DFT results

SrZn₂ (space group P6/mmm)
functional: DFT (r2SCAN)
N(E) within ~0.2 eV of E_F: 0.689 states/eV per atom
mean magnitude of the group velocity on the Fermi surface: 6.161 10⁵ m/s
Drude plasma energy ħω_p averaged over directions: 6.037 eV
intraband plasma frequency ω_p (E ∥ ab): 6.285 eV
unscreened plasma frequency along c: 5.508 eV
direction-averaged resistivity scaling figure of merit (ρ_0λ): 10.41 10⁻¹⁶ Ω m²

CaLaIrIn (space group Amm2)
functional: r2SCAN+SOC
N(E) within ~0.2 eV of E_F: 0.583 states/eV per atom
mean magnitude of the group velocity on the Fermi surface: 3.641 10⁵ m/s

TiTa₂Mn₃ (space group P4/mmm)
functional: DFT (r2SCAN)
N(E) within ~0.2 eV of E_F: 0.496 states/eV per atom
spin polarisation in the vicinity of the Fermi level: -51.33 %
max. atomic spin moment m_s: 0.525 μ_B

Mn₅Pt (space group Cmmm)
functional: DFT (PBEsol)
remark: doubtful
N(E) within ~0.2 eV of E_F: 0.911 states/eV per atom
spin polarisation in the vicinity of the Fermi level: 11.43 %
max. atomic spin moment m_s: 2.229 μ_B

MgCuAl (space group P6̄2m)
functional: DFT (PBEsol)
N(E) within ~0.2 eV of E_F: 0.366 states/eV per atom

AlRuGa (space group Cmcm)
functional: optB88-vdW
remark: doubtful: the average over energy may be far from the value at the Fermi level itself, and can even change the other way
N(E) within ~0.2 eV of E_F: 0.223 states/eV per atom

Mo₃Pb (space group Pm3̄n)
functional: DFT (LDA)
N(E) within ~0.2 eV of E_F: 0.634 states/eV per atom

Pt₂Al (space group Fm3̄m)
functional: rSCAN
N(E) within ~0.2 eV of E_F: 0.306 states/eV per atom
mean magnitude of the group velocity on the Fermi surface: 10.01 10⁵ m/s